the MnCo(1 0 0) surface in Pmma, #51 (thickness t = 11.6 Å) was studied in LDA (VWN) (remark: doubtful: it includes the strain energy of another functional's geometry), where its specific surface energy equals 3.5 J m-2.

the HfPd4In3(1 0 0) surface in I4/mmm, #139 (thickness t = 6.9 Å) was studied in PBEsol, where its specific surface energy equals 1.2 J m-2.

the Pd13Sn2(1 0 0) surface in P-1, #2 (thickness t = 9.0 Å) was studied in LDA (remark: doubtful: it includes the strain energy of another functional's geometry), where its specific surface energy equals 2.1 J m-2.

Within r2SCAN+D3(BJ)-ATM, the (010) surface of Zr3TaN2 in Cmcm (11.0 Å film) is found to have a specific surface energy of 2.5 J m-2.

Within r2SCAN, the ScIn3S6(0 1 0) surface in P2_1/m, #11 (thickness t = 5.7 Å) is found to have a specific surface energy of 0.5 J m-2.

the Ti2Al(10-10) surface in P-62m, #189 (thickness t = 13.0 Å) was studied in r2SCAN, where its specific surface energy equals 1.9 J m-2.

the Ti2Co2Pd(1 0 1) surface in P4/mbm, #127 (thickness t = 6.6 Å) was studied in MACE-MPA-0 (machine-learned potential), where its specific surface energy equals 2.2 J m-2.

The (11-20) surface of Hf2Ta2C3 in R3m (4.8 Å film) was studied in HSE06 (remark: doubtful: it includes the strain energy of another functional's geometry), where its specific surface energy equals 3.4 J m-2.